Simulation summary

Nb4VC2N3 in P3m1, #156, cobalt dopant on a vanadium site, 1 in 4 by AM05 -> DOS within ~0.4 eV of EF 0.427 states/eV per atom, spin polarisation near the Fermi level -0.35 %, largest atomic spin magnetic moment 0.952 Bohr magnetons
MnFe2Si in Fm-3m, #225, titanium dopant on an iron site, 1 in 16 by HISS -> DOS within ~0.4 eV of EF 0.278 states/eV per atom, spin polarisation near the Fermi level -31.56 %, net spin magnetization integrated over the cell 60.64 Bohr magnetons, largest atomic spin magnetic moment 3.746 Bohr magnetons
Ti3Zn3N in Fd-3m, #227 by GAM -> DOS within ~0.4 eV of EF 0.728 states/eV per atom
BaPt2InSn in P-1, #2 by HSE06 hybrid DFT -> DOS within ~0.4 eV of EF 0.462 states/eV per atom
Ta2WCo9 in P4/mmm, #123, neutral vacancy on the tungsten sublattice, 48-atom cell by DFT (PBEsol) -> DOS within ~0.4 eV of EF 1.195 states/eV per atom
CrB2 (chromium diboride) in P63/mmc, #194, neutral vacancy on the boron sublattice (site 3 of 3), 48-atom cell by r2SCAN meta-GGA (remark: doubtful: the cells may be in different spin or electronic states, so their differences needn't come from the stated change) -> DOS within ~0.4 eV of EF 0.321 states/eV per atom, net spin magnetization integrated over the cell 2.613 Bohr magnetons
LaPd5P in P4/mmm, #123 by r²SCAN+SOC -> DOS within ~0.4 eV of EF 0.364 states/eV per atom
LaRuRhSiP in C2, #5 by SOGGA -> DOS within ~0.4 eV of EF 0.452 states/eV per atom, E_mix (ref. LaRu2SiP and LaRh2SiP, both I4mm) -3.019 meV/atom
Sr2Zn3InAl4 in C222, #21, nickel dopant on a zinc site (4-fold site), 1 in 9 by r²SCAN+rVV10 -> DOS within ~0.4 eV of EF 0.336 states/eV per atom
hexagonal pentatitanium trisilicide by r2SCAN meta-GGA -> DOS within ~0.4 eV of EF 0.637 states/eV per atom
RbCuTe3 in C2/c, #15, cadmium dopant on a copper site, 1 in 6 by r2SCAN meta-GGA -> DOS within ~0.4 eV of EF 0.338 states/eV per atom
CaMgAg5 in I-4m2, #119, cadmium dopant on a magnesium site, 1 in 4 by r²SCAN+rVV10 -> DOS within ~0.4 eV of EF 0.342 states/eV per atom
BaMg2PtAu in Fmm2, #42 by r2SCAN meta-GGA -> DOS within ~0.4 eV of EF 0.405 states/eV per atom
Ta8Al in I4/mmm, #139, neutral vacancy on the tantalum sublattice (next to 1 Al and 13 Ta), 27-atom cell by r2SCAN meta-GGA -> DOS within ~0.4 eV of EF 0.906 states/eV per atom
RhNiAuIn in F-43m by r²SCAN+rVV10 -> DOS within ~0.4 eV of EF 0.588 states/eV per atom
RhCoZnSn in F-43m, #216, manganese dopant on a cobalt site, 25% Mn by AM05 (remark: doubtful) -> DOS within ~0.4 eV of EF 0.593 states/eV per atom, net spin magnetization integrated over the cell 0.021 Bohr magnetons, largest atomic spin magnetic moment 2.524 Bohr magnetons